Simulation summary

1. PtIr2(1 0 0) surface (I4/mmm, #139), 6.8 Å thin film: HSEsol+SOC (remark: doubtful: it includes the strain energy of another functional's geometry) surface energy γ 3.03 J/m2
2. MoTa3N4 (P2/m, #10), boron substitutional on nitrogen (next to 1 Mo and 5 Ta), 1 of 16 replaced: r²SCAN mean density of states in a window of roughly ±0.4 eV centred on E_F 0.309 states/eV per atom
3. indium monoantimonide, gadolinium substitutional on indium, doped with 12.5% gadolinium: HSE06 calculated largest E_g near the Fermi energy 0.564 eV, calculated E_LUMO − E_HOMO 0.564 eV, net spin magnetic moment per cell 7 Bohr magnetons, maximum spin magnetic moment on a single atom 6.923 Bohr magnetons; vs measured: undoped InSb (sphalerite, F-43m): band gap 0.17 eV (300 K, direct)
4. ZrS2Br2 (P-1): rev-vdW-DF2 (remark: doubtful) electron effective mass 2.38 m_0
5. delta′-dititanium nitride, rhodium substitutional on titanium, 1 of 20 replaced: optB88-vdW mean density of states in a window of roughly ±0.4 eV centred on E_F 0.616 states/eV per atom
6. Pt4Sc2YLa (P4/mmm, #123): vdW-DF2 mean density of states in a window of roughly ±0.4 eV centred on E_F 0.727 states/eV per atom
7. 4Hb-tantalum(IV) selenide, oxygen substitutional on selenium (site 2 of 2), 1 of 24 replaced: MS-PBEl mean density of states in a window of roughly ±0.4 eV centred on E_F 0.530 states/eV per atom
8. YLa2Mg (C2/m, #12): r²SCAN lattice parameter a 7.627 Å, lattice constant b 7.626 Å, unit cell dimension c 9.841 Å, ρ 4.922 g/cc, mean nearest-neighbour (NN) spacing 3.424 Å, lattice angle β of the conventional cell 112.8 deg
9. CuPt3Ca2As4 (P-4m2, #115), neutral vacant arsenic site (site 3 of 3), pure-element reservoirs, 30-atom supercell: HSE06 (remark: doubtful: it includes the strain energy of another functional's geometry) formation energy 2.87 eV
10. SnAg8 (I4/mmm, #139), copper substitutional on silver (next to 10 Ag and 2 Sn), 1 of 24 replaced: HSE06 mean density of states in a window of roughly ±0.4 eV centred on E_F 0.236 states/eV per atom
11. NiY6Br10(0 1 0) surface (P-1, #2), 8.1 Å thin film: HSE06 ionization potential (IP) 4.22 eV
12. AlPt3 (I4/mcm, #140), germanium substitutional on platinum (site 1 of 2), doped with 4.17% germanium: HSE12s (remark: doubtful: the cell's symmetry or starting geometry may have kept it from a lower structure) mean density of states in a window of roughly ±0.4 eV centred on E_F 0.375 states/eV per atom
13. PdPtZr6(1 0 0) surface (I4/mmm, #139), 11.7 Å thin film: r2SCAN+D3(BJ)-ATM mean density of states in a window of roughly ±0.2 eV centred on E_F 0.898 states/eV per atom
14. AgAuCaSr(1 1 0) surface (F-43m, #216), 7.9 Å thin film: r²SCAN mean density of states in a window of roughly ±0.2 eV centred on E_F 0.664 states/eV per atom
15. BaNiF6 (R-3m), (11-20) surface, 11.0 Å film: r²SCAN surface energy γ 0.30 J/m2
16. μ-Fe6Nb7: r²SCAN net magnetic moment μ 0.96 μB/atom